1. isolated neutral Ti–Ba atom pair, energies in the center-of-mass system, collision at zero impact parameter, lowest state found: scalar-relativistic LDA (remark: not checked against measurements) minimum approach distance at an energy of 1 eV 1.975 Å, minimum approach distance at an energy of 3 eV 1.859 Å, minimum approach distance at an energy of 10 eV 1.654 Å, minimum approach distance at an energy of 30 eV 1.414 Å, minimum approach distance at an energy of 100 eV 1.124 Å, minimum approach distance at an energy of 300 eV 0.864 Å
2. a 5-atom Fe cluster on Ru(0001), unreacted with the surface: RPBE (remark: the same calculation in r2SCAN+rVV10 missed its lab check; its magnetic state differs between methods) energy of the heaped or upright form less the flat-lying form 1.02 eV